Formula & Symmetry & System & Functional & γ_surf [J/m2] \\
\hline
NiHf₃Si₃ & C2/m & (113) slab, spin-paired calculation & r²SCAN & 2.03 \\